DFT results

Calculations on F on O's site next to a vacancy of Zr in ZrSiO4 in I41/amd (in its lowest form at each charge) with r²SCAN (remark: not checked against measurements) yield an algebraically smallest eigenvalue of Pij, the elastic dipole tensor, in the -3 charge state with EF at the valence-band edge (positive if the crystal expands) of 9.3 eV, an intermediate principal value of the elastic dipole tensor (positive = expansive) for charge state -3, Fermi level at the VBM of 11.6 eV and a largest principal value of the elastic dipole tensor in charge state -3 with the Fermi level at the VBM (positive for lattice expansion) of 21.4 eV.
Calculations on Sb on the Ge site (SbGe) in rutile germanium oxide (most favourable atomic arrangement for each defect charge) with HSE06 (remark: not checked against measurements) yield an algebraically smallest eigenvalue of Pij, the elastic dipole tensor, in the +1 charge state with EF at the valence-band edge (positive if the crystal expands) of 8.3 eV, an intermediate principal value of the elastic dipole tensor (positive = expansive) for charge state +1, Fermi level at the VBM of 10.3 eV and a largest principal value of the elastic dipole tensor in charge state +1 with the Fermi level at the VBM (positive for lattice expansion) of 14.0 eV.
Calculations on W on the Hf site adjacent to a vacancy on the O sublattice (WHf–VO) in ordered Hf₀.₅Zr₀.₅O₂ in Pc (atomically ordered alloy, global-minimum geometry for each charge state q) with HSE06 (remark: not checked against measurements) yield an algebraically smallest eigenvalue of Pij, the elastic dipole tensor, in the +4 charge state with EF at the valence-band edge (positive if the crystal expands) of -10.7 eV, an intermediate principal value of the elastic dipole tensor (positive = expansive) for charge state +4, Fermi level at the VBM of 2.3 eV and a largest principal value of the elastic dipole tensor in charge state +4 with the Fermi level at the VBM (positive for lattice expansion) of 12.1 eV.
With HSE06, we obtain for N on the As site adjacent to Si on the Ga site (NAs–SiGa) in zinc-blende gallium monoarsenide in F-43m (most favourable atomic arrangement for each defect charge) (remark: the pair may not be bound) an algebraically smallest eigenvalue of Pij, the elastic dipole tensor, in the +1 charge state with EF at the valence-band edge (positive if the crystal expands) of -16.3 eV, an intermediate principal value of the elastic dipole tensor (positive = expansive) for charge state +1, Fermi level at the VBM of -14.2 eV and a largest principal value of the elastic dipole tensor in charge state +1 with the Fermi level at the VBM (positive for lattice expansion) of -14.2 eV.
Calculations on Ca on the Al site adjacent to Zr on the Al site (CaAl–ZrAl) in sapphire (aluminium oxide) (most favourable atomic arrangement for each defect charge) with r²SCAN (remark: not checked against measurements) yield a lowest principal value of the force dipole tensor at defect charge q = 0 (positive when it dilates the crystal) of 27.6 eV, a P2 (q = 0), elastic dipole tensor eigenvalue with P1 ≤ P2 ≤ P3 (positive for expansion) of 41.2 eV and a largest principal value of the elastic dipole tensor in charge state 0 (positive for lattice expansion) of 41.2 eV.
With r²SCAN, we obtain for Hf on the Y site adjacent to a vacancy on the O sublattice (HfY–VO) in cubic yttrium(III) oxide in Ia-3 (most favourable atomic arrangement for each defect charge) (remark: the supercell may bias an open shell's anisotropy; not checked against measurements) a lowest principal value of the force dipole tensor at defect charge q = 0 (positive when it dilates the crystal) of -6.9 eV, a P2 (q = 0), elastic dipole tensor eigenvalue with P1 ≤ P2 ≤ P3 (positive for expansion) of -4.6 eV and a largest principal value of the elastic dipole tensor in charge state 0 (positive for lattice expansion) of -2.1 eV.
Calculations on antisite C on the Si sublattice adjacent to N on the C site (CSi–NC) in 4H-carborundum (most favourable atomic arrangement for each defect charge) with HSE06 (remark: not checked against measurements) yield an algebraically smallest eigenvalue of Pij, the elastic dipole tensor, in the -1 charge state with EF at the valence-band edge (positive if the crystal expands) of -18.9 eV, an intermediate principal value of the elastic dipole tensor (positive = expansive) for charge state -1, Fermi level at the VBM of -16.5 eV and a largest principal value of the elastic dipole tensor in charge state -1 with the Fermi level at the VBM (positive for lattice expansion) of 4.7 eV.
Calculations on In on the Ga site adjacent to interstitial H (In_Ga–Hᵢ) in wurtzite gallium mononitride in P6₃mc (most favourable atomic arrangement for each defect charge) with HSE06 (remark: not checked against measurements) yield an algebraically smallest eigenvalue of Pij, the elastic dipole tensor, in the -1 charge state with EF at the valence-band edge (positive if the crystal expands) of 11.6 eV, an intermediate principal value of the elastic dipole tensor (positive = expansive) for charge state -1, Fermi level at the VBM of 12.4 eV and a largest principal value of the elastic dipole tensor in charge state -1 with the Fermi level at the VBM (positive for lattice expansion) of 17.2 eV.
With DD-r2SCAN, we obtain for Ga on the Al site adjacent to Si on the Al site (GaAl–SiAl) in w-aluminium nitride (most favourable atomic arrangement for each defect charge) (remark: not checked against measurements) an algebraically smallest eigenvalue of Pij, the elastic dipole tensor, in the +1 charge state with EF at the valence-band edge (positive if the crystal expands) of -6.5 eV, an intermediate principal value of the elastic dipole tensor (positive = expansive) for charge state +1, Fermi level at the VBM of -6.2 eV and a largest principal value of the elastic dipole tensor in charge state +1 with the Fermi level at the VBM (positive for lattice expansion) of 4.8 eV.
With PBEsol, we obtain for interstitial Mo (Moᵢ) in zircon-type hafnium(IV) silicate (at the global minimum of its migration energy profile) (remark: the supercell may bias an open shell's anisotropy; not checked against measurements) an algebraically smallest eigenvalue of Pij, the elastic dipole tensor, in the +2 charge state with EF at the valence-band edge (positive if the crystal expands) of 11.7 eV, an intermediate principal value of the elastic dipole tensor (positive = expansive) for charge state +2, Fermi level at the VBM of 11.7 eV and a largest principal value of the elastic dipole tensor in charge state +2 with the Fermi level at the VBM (positive for lattice expansion) of 24.3 eV.
Calculations on vanadium on the Ga site in zinc-blende gallium monophosphide in F-43m (most favourable atomic arrangement for each defect charge) with r²SCAN (remark: not checked against measurements) yield an algebraically smallest eigenvalue of Pij, the elastic dipole tensor, in the -1 charge state with EF at the valence-band edge (positive if the crystal expands) of 0.2 eV, an intermediate principal value of the elastic dipole tensor (positive = expansive) for charge state -1, Fermi level at the VBM of 0.2 eV and a largest principal value of the elastic dipole tensor in charge state -1 with the Fermi level at the VBM (positive for lattice expansion) of 4.1 eV.
With PBEsol, we obtain for interstitial Sb (Sbᵢ) in B1 magnesium monoxide (at the global minimum of its migration energy profile) (remark: not checked against measurements) an algebraically smallest eigenvalue of Pij, the elastic dipole tensor, in the -1 charge state with EF at the valence-band edge (positive if the crystal expands) of 45.4 eV, an intermediate principal value of the elastic dipole tensor (positive = expansive) for charge state -1, Fermi level at the VBM of 55.0 eV and a largest principal value of the elastic dipole tensor in charge state -1 with the Fermi level at the VBM (positive for lattice expansion) of 55.0 eV.
With r²SCAN, we obtain for vanadium (V, which isn't a vacancy) on Ga's site in zinc-blende GaSb in F-43m (in its lowest form at each charge) (remark: not checked against measurements) an algebraically smallest eigenvalue of Pij, the elastic dipole tensor, in the -1 charge state with EF at the valence-band edge (positive if the crystal expands) of 0.0 eV, an intermediate principal value of the elastic dipole tensor (positive = expansive) for charge state -1, Fermi level at the VBM of 0.0 eV and a largest principal value of the elastic dipole tensor in charge state -1 with the Fermi level at the VBM (positive for lattice expansion) of 3.9 eV.
Calculations on In on the Ga site adjacent to a Ga interstitial (In_Ga–Gaᵢ) in beta-gallia (most favourable atomic arrangement for each defect charge) with r²SCAN (remark: not checked against measurements) yield an algebraically smallest eigenvalue of Pij, the elastic dipole tensor, in the +3 charge state with EF at the valence-band edge (positive if the crystal expands) of 15.3 eV, an intermediate principal value of the elastic dipole tensor (positive = expansive) for charge state +3, Fermi level at the VBM of 19.8 eV and a largest principal value of the elastic dipole tensor in charge state +3 with the Fermi level at the VBM (positive for lattice expansion) of 29.3 eV.
Calculations on interstitial Cr (Crᵢ) in c-boron nitride (at the global minimum of its migration energy profile) with HSE06 (remark: not checked against measurements) yield a lowest principal value of the force dipole tensor at defect charge q = 0 (positive when it dilates the crystal) of 22.9 eV, a P2 (q = 0), elastic dipole tensor eigenvalue with P1 ≤ P2 ≤ P3 (positive for expansion) of 38.1 eV and a largest principal value of the elastic dipole tensor in charge state 0 (positive for lattice expansion) of 63.3 eV.
With r²SCAN, we obtain for Cr on the Al site (CrAl) in rhombohedral lanthanum aluminum oxide (most favourable atomic arrangement for each defect charge) (remark: rough, as the host's stress is far from linear; the supercell may bias an open shell's anisotropy; not checked against measurements) an algebraically smallest eigenvalue of Pij, the elastic dipole tensor, in the +1 charge state with EF at the valence-band edge (positive if the crystal expands) of 1.3 eV, an intermediate principal value of the elastic dipole tensor (positive = expansive) for charge state +1, Fermi level at the VBM of 2.5 eV and a largest principal value of the elastic dipole tensor in charge state +1 with the Fermi level at the VBM (positive for lattice expansion) of 4.0 eV.
With r²SCAN, we obtain for O on C's site next to Sn on C's site in C in Fd-3m (in its lowest form at each charge) an algebraically smallest eigenvalue of Pij, the elastic dipole tensor, in the -1 charge state with EF at the valence-band edge (positive if the crystal expands) of 21.8 eV, an intermediate principal value of the elastic dipole tensor (positive = expansive) for charge state -1, Fermi level at the VBM of 61.5 eV and a largest principal value of the elastic dipole tensor in charge state -1 with the Fermi level at the VBM (positive for lattice expansion) of 83.6 eV.
Calculations on Y on the La site adjacent to an O interstitial (Y_La–Oᵢ) in hexagonal lanthanum(III) oxide in P-3m1 (most favourable atomic arrangement for each defect charge) with DD-r2SCAN (remark: not checked against measurements) yield a lowest principal value of the force dipole tensor at defect charge q = 0 (positive when it dilates the crystal) of 0.1 eV, a P2 (q = 0), elastic dipole tensor eigenvalue with P1 ≤ P2 ≤ P3 (positive for expansion) of 3.6 eV and a largest principal value of the elastic dipole tensor in charge state 0 (positive for lattice expansion) of 10.1 eV.
Calculations on Al on the Si site adjacent to F on the O site (AlSi–FO) in disilicon dinitride oxide in Cmc2₁ (most favourable atomic arrangement for each defect charge) with r²SCAN (remark: the pair may not be bound; not checked against measurements) yield an algebraically smallest eigenvalue of Pij, the elastic dipole tensor, in the -2 charge state with EF at the valence-band edge (positive if the crystal expands) of 1.5 eV, an intermediate principal value of the elastic dipole tensor (positive = expansive) for charge state -2, Fermi level at the VBM of 10.3 eV and a largest principal value of the elastic dipole tensor in charge state -2 with the Fermi level at the VBM (positive for lattice expansion) of 11.4 eV.
Calculations on In on the Hf site adjacent to Nb on the Hf site (InHf–NbHf) in monoclinic hafnium dioxide in P2₁/c (most favourable atomic arrangement for each defect charge) with HSEsol (remark: the supercell may bias an open shell's anisotropy; not checked against measurements) yield an algebraically smallest eigenvalue of Pij, the elastic dipole tensor, in the -1 charge state with EF at the valence-band edge (positive if the crystal expands) of -0.2 eV, an intermediate principal value of the elastic dipole tensor (positive = expansive) for charge state -1, Fermi level at the VBM of 3.3 eV and a largest principal value of the elastic dipole tensor in charge state -1 with the Fermi level at the VBM (positive for lattice expansion) of 5.9 eV.
With DD-r2SCAN, we obtain for Zr on the Si site adjacent to interstitial H (Zr_Si–Hᵢ) in low quartz (silicon(IV) oxide) (most favourable atomic arrangement for each defect charge) (remark: not checked against measurements) an algebraically smallest eigenvalue of Pij, the elastic dipole tensor, in the +1 charge state with EF at the valence-band edge (positive if the crystal expands) of -1.6 eV, an intermediate principal value of the elastic dipole tensor (positive = expansive) for charge state +1, Fermi level at the VBM of 4.3 eV and a largest principal value of the elastic dipole tensor in charge state +1 with the Fermi level at the VBM (positive for lattice expansion) of 9.5 eV.
With HSE06, we obtain for Li on Be's site next to Li on Be's site in wurtzite BeO in P63mc (in its lowest form at each charge) (remark: not checked against measurements) a lowest principal value of the force dipole tensor at defect charge q = 0 (positive when it dilates the crystal) of 4.9 eV, a P2 (q = 0), elastic dipole tensor eigenvalue with P1 ≤ P2 ≤ P3 (positive for expansion) of 20.3 eV and a largest principal value of the elastic dipole tensor in charge state 0 (positive for lattice expansion) of 23.9 eV.
With DD-r2SCAN, we obtain for Nb on the Sn site (NbSn) in rutile tin(IV) oxide in P4₂/mnm (most favourable atomic arrangement for each defect charge) (remark: not checked against measurements) an algebraically smallest eigenvalue of Pij, the elastic dipole tensor, in the +1 charge state with EF at the valence-band edge (positive if the crystal expands) of -5.1 eV, an intermediate principal value of the elastic dipole tensor (positive = expansive) for charge state +1, Fermi level at the VBM of -3.7 eV and a largest principal value of the elastic dipole tensor in charge state +1 with the Fermi level at the VBM (positive for lattice expansion) of -0.5 eV.
Calculations on vanadium on the Zn site in wurtzite zinc monoxide (most favourable atomic arrangement for each defect charge) with HSE06 (remark: not checked against measurements) yield an algebraically smallest eigenvalue of Pij, the elastic dipole tensor, in the +2 charge state with EF at the valence-band edge (positive if the crystal expands) of 4.0 eV, an intermediate principal value of the elastic dipole tensor (positive = expansive) for charge state +2, Fermi level at the VBM of 6.5 eV and a largest principal value of the elastic dipole tensor in charge state +2 with the Fermi level at the VBM (positive for lattice expansion) of 7.3 eV.